DFT results

RPBE//r2SCAN+rVV10 predicts that the reaction I(g) → I(surface) on I-adsorbed Cu(111) (θ = 4.6 I/nm², initially adsorbate-free surface) (0.66 nm^2 surface supercell) (remark: r2SCAN+rVV10 missed its lab check) has a ΔE_r averaged over coverage from 0 to this value of -2.14 eV.
ωB97M-V/SMD//B3LYP-D4 with 12 explicit outer waters predicts that complex formation in water (C5H7O2⁻ + [In(H2O)6]³⁺ ⇌ [In(C5H7O2)(H2O)4]²⁺ + 2 H2O) (ligand, in any protonation state: acetylacetonate) (remark: this method missed its lab check; the method's mean absolute error on like measurements is 1.8 log units) has a binding constant expressed as log10 K at 25 °C of 11.4 and a standard free energy of reaction (ΔG°_r, 25 °C) of -65.0 kJ/mol.
LDA gives wurtzite GaN with Y on 8.33% of the cation sites ((0001) film at +2% biaxial strain, one quasi-random Ga44Y4N48 cell) (remark: not checked against measurements) a stiffened longitudinal acoustic velocity along c of 7.35 km/s.
DD-PBE0 on r2SCAN+rVV10 geometries gives anatase TiO2 with 1 B for Ti and 1 interstitial H in 8 formula units (lowest arrangement found, stress-free, space group P1) (remark: not checked against measurements) a calculated VBM–CBM gap of 3.63 eV.
r2SCAN-D4//PBE0-D3(BJ) gives the gas-phase reaction ZrCl3(StBu) → ZrCl3(SH) + Me2C=CH2 (remark: not checked against measurements) a ΔH_rxn at 298 K of 79.7 kJ/mol.
scalar-relativistic CCSD(T) gives an isolated H⁰–V⁰ atom pair (lowest electronic state found, head-on collision, vs. center-of-mass energy) (remark: not checked against measurements) an internuclear separation at closest approach for E = 1 eV of 1.131 Å, an internuclear separation at closest approach for E = 3 eV of 1.037 Å, an internuclear separation at closest approach for E = 10 eV of 0.852 Å, an internuclear separation at closest approach for E = 30 eV of 0.639 Å, an internuclear separation at closest approach for E = 100 eV of 0.4356 Å and an internuclear separation at closest approach for E = 300 eV of 0.2805 Å.
B2GP-PLYP-D3(BJ)//ωB97X-D3(BJ) gives the gas-phase ion-pair formation e⁻ + GeCl3(NEtMe) → GeCl3⁻ + NEtMe⁺ (rearranged) + e⁻ (remark: not checked against measurements) a 0 K thermochemical threshold energy of 4.51 eV.
ωB97M-V/C-PCM//B3LYP-D4 gives the wet-etch reaction in which aqueous F⁻ breaks the Si-Si bond of silicon modeled as a SiHF2-SiH3 cluster (3 extra explicit H2O, [etchant] = 1 M, associative pathway) (remark: this method missed its lab check; in ωB97M-V/SMD it lies below a neighboring minimum, so is no barrier from that side) a ΔG(isolated reactants → TS4 with 2 H transfers) at 25 °C of 18.5 kJ/mol.
r2SCAN predicts that an O atom (bonded to 1 Ga and 3 Zn; 2.64 Å from the defect) at an O vacancy holding one H (charge -1; as H on metal; the missing O was bonded to 1 In, 1 Ga and 2 Zn; nearest metals Zn at 1.6 Å, In at 2.0 Å, In at 2.2 Å, Zn at 2.3 Å and Ga at 3.0 Å) in a-InGaZnO (In:Ga:Zn = 4:2:3) (remark: not checked against measurements; a learned potential made the glass; it may ionize in a larger cell; metals trap two of the electrons, and in HSE06 such forms are almost never as stable as charge +1; without the cell's charged background, about 0.2 eV higher per unit of positive charge; with the core hole its sign may differ) has an initial-state chemical shift of the O 1s binding energy from its mean in the defect-free film of 0.36 eV and a ΔE_B(O 1s, initial state) with respect to the same site in the defect-free cell of -0.12 eV.
RPA+rSE@PBEsol//r2SCAN+rVV10 predicts that TiCl4 adsorbed on fluorinated rutile TiO2(110), with 5.2 terminal F and 5.2 bridging F per nm² (coverage 0.87 per nm², intact) (remark: not checked against measurements; depends on the slab's thickness; the surface is metastable, as it has a lower form) has an adsorption energy (negative if bound) of -0.41 eV.
CCSD(T)//ωB97X-D3(BJ) gives the gas-phase dissociation SiH2(tBu) → SiH2 + tBu (remark: not checked against measurements) a BDE(0 K) of 2.37 eV.
r2SCAN ΔSCF on HSE06 geometries predicts that a Zn atom (bonded to 3 O at 1.86 to 1.94 Å; 3.4 Å from the defect's centre; 1.8 Å into the amorphous InGaZn4O7 from the interface) at an O vacancy with 2 N in place of 2 O beside it (charge +2; 1.2 Å into the amorphous Al2O3 from the interface) in a stack of amorphous Al2O3 on an amorphous InGaZn4O7 substrate (remark: atoms' shifts narrowly missed their lab check; one small model of the interface; includes a wider rearrangement of the stack) has a Zn 2p CLS vs. mean BE inside defect-free a-InGaZn4O7 of 0.76 eV.